Crystal & Symmetry & Theory & Formation energy [eV/atom] \\
\hline
LiSc3O4 & Pm-3m & r2SCAN & -3.21 \\